RbNbOCl4 in P4 was studied in hybrid DFT (HSE06), where its calculated band gap Eg equals 3.72 eV.
La7Ir3 in P6_3mc was studied in DFT (PBE), where its E_f equals -0.57 eV/atom.
Zn2GaAlTe4 in I-42m was studied in r2SCAN+rVV10, where its magnetization M equals 0.00 μB per atom.
BaInO2Cl in P4mm was studied in r2SCAN+rVV10, where its E_f equals -2.27 eV/atom.
Within DFT (r2SCAN), PaPtSi in P-3m1 is found to have a B0 of 168 GPa.
AgTeS in Cc was studied in hybrid DFT (HSE06), where its calculated band gap Eg equals 1.57 eV.
K2OsTaO6 in Imma was studied in r2SCAN+rVV10, where its maximum altermagnetic spin splitting equals 0.20 eV, its average AM spin splitting equals 0.032 eV and its energy by which the lowest altermagnetic ordering is favored over its best non-AM competitor equals 2.2 meV per magnetic atom.
FeGeP2 in I-42d (transition: Néel) was studied in PBE force theorem, Monte Carlo, where its force-theorem Neel temperature equals 678 K.